Calculated properties

PtSn4 [P4/nbm], (001) surface, film 11.2 angstroms in thickness | r²SCAN (remark: doubtful) | average DOS within approximately ±0.2 eV of the Fermi level: 0.379 states/eV per atom
LaNiBN [P4/nmm], (100) surface, 3.7 Å film | WC (remark: doubtful) | average DOS within approximately ±0.2 eV of the Fermi level: 0.549 states/eV per atom
Hf4CoBi2 [I4/mcm], (100) surface, film 10.9 angstroms in thickness | r²SCAN | average DOS within approximately ±0.2 eV of the Fermi level: 0.937 states/eV per atom
Ca3Ni2Ga3 [C2/m], (010) surface, 10.2 Å film | DFT-LDA (remark: doubtful) | average DOS within approximately ±0.2 eV of the Fermi level: 0.529 states/eV per atom
Au2Ag3 [C2/m], (001) surface, film 13.6 angstroms in thickness | MS1 | average DOS within approximately ±0.2 eV of the Fermi level: 0.265 states/eV per atom
Y3Sn7 [Cmmm], (010) surface, film 13.1 angstroms in thickness | MVS | average DOS within approximately ±0.2 eV of the Fermi level: 0.569 states/eV per atom
PdAg [P-6m2], (11-20) surface, film 8.4 angstroms in thickness | optB88-vdW (remark: doubtful) | average DOS within approximately ±0.2 eV of the Fermi level: 0.752 states/eV per atom
VSn2Se6 [P-31m], sheet, 2 layers | DFT-LDA (remark: doubtful: the cells may differ in a second way, such as a distortion that only some of them made, so their differences needn't come from the stated change) | average DOS within approximately ±0.2 eV of the Fermi level: 0.277 states/eV per atom